With DFT-PBEsol, we obtain for Pb$_{5}$Se$_{4}$Te (#194) a calculated density of 6.759 g/cc, a mean nearest-neighbour (NN) spacing of 3.009 Å, a lattice parameter along the a axis of 5.210 Å and a c-axis lattice parameter of 30.93 Å.
Calculations on BiZrSc (#139) with MS2 yield a mean density of states in a window of roughly ±0.2 eV centred on E$_{F}$ of 1.023 states/eV per atom.
Calculations on RuAgKCl$_{6}$ (#149) with PBEsol+SOC yield a maximum local spin moment of 1.227 μ_B and a highest atom-resolved orbital moment m$_{L}$ in absolute value of 0.140 μ_B.
Calculations on Cd$_{4}$BeTe$_{5}$ (#82) with DFT (r2SCAN) yield a formation energy per atom of -0.53 eV/atom.
With SCAN+rVV10, we obtain for PbSiN$_{2}$ (#122) an average volume per atom of 13.4 Å^3/atom.
With CAM-B3LYP, we obtain for CB4Cl6O (R3m) a theoretical band gap of 8.55 eV.
Calculations on TiTe3 (P21/m) with r²SCAN+D3(BJ) yield a shortest Te nearest-neighbour distance of 2.800 Å and a longest Te–neighbour distance in the first coordination sphere of 3.276 Å.
Calculations on Zr$_{3}$S$_{2}$Se$_{2}$Te$_{2}$ (#164) (P-3m1-ordered, unlike-pair fraction 17%) with DFT (LDA) (remark: doubtful: it includes the strain energy of another functional's geometry) yield a formation energy per atom of -1.30 eV/atom.
Calculations on CaCsSbCl$_{6}$ (#149) (-0.5% equibiaxial strain in (0001)) with DFT-PBEsol yield an E$_{onset}$ (α = 10 μm⁻¹) of 3.568 eV, a 589 nm reflectivity of 11.10 %, a RI at 589 nm of 1.999, an optical constant k at λ = 589 nm of 0.000, a RI at 193 nm of 0.881 and an optical constant k at λ = 193 nm of 0.289.
With r²SCAN+rVV10, we obtain for Si7C6Ge (R3m) a mean density of states in a window of roughly ±0.4 eV centred on E$_{F}$ of 0.121 states/eV per atom.
With r²SCAN+D3(BJ), we obtain for CClN (#59) (under 4.5 GPa) a lowest optical phonon frequency at Γ (imaginary shown as negative) of 99.79 1/cm.
Calculations on AlAu$_{5}$ (#123) (+0.8% equibiaxial strain in (001)) with DFT (r2SCAN) yield a theoretical band gap of 0.00 eV.
With DFT (r2SCAN), we obtain for ZnPbMg$_{2}$Te$_{4}$ (#6) (uniaxially strained by +1.5% along [100]) an average volume per atom of 34.4 Å^3/atom.
With hybrid DFT (HSE06), we obtain for Al$_{3}$In$_{3}$P$_{4}$As$_{2}$ (#156) (+3% biaxial strain in (0001), no Poisson relaxation) a mean nearest-neighbour (NN) spacing of 2.498 Å, a shortest As nearest-neighbour distance of 2.467 Å and a longest As–neighbour distance in the first coordination sphere of 2.610 Å.
Calculations on HgPtVLi (#216) with TM yield a formation energy per atom of -0.11 eV/atom.
With MVS, we obtain for Na$_{3}$Ba$_{3}$Sb$_{2}$Bi (#189) (sheared by +3.6% between the [11-20] and [0001] axes) an orientationally averaged effective hole mass (harmonic average) of 0.351 m_e.